Computed values

With DFT-r2SCAN, we obtain for a D03-ordered AlFe3(311) slab an electron work function of 3.96 eV.
Calculations on Cs2SiF6 (Fm-3m, no. 225) with DFT-HSE06 yield a computed VBM–CBM gap of 9.33 eV.
Calculations on Ca3RhBi3 (C2/m) with r2SCAN+rVV10 yield a calculated density of 6.62 g/cm^3, a ΔE vs. competing phases of 85 meV/atom, a cohesive energy per atom of 3.63 eV per atom and an electronic DOS g(E_F) of 0.43 per eV per atom.
Calculations on InZn3Si (P3, no. 143) with DFT-r2SCAN yield a calculated density of 6.13 g/cm^3, a ΔE vs. competing phases of 78 meV/atom, a cohesive energy per atom of 2.22 eV per atom and an electronic DOS g(E_F) of 0.24 per eV per atom.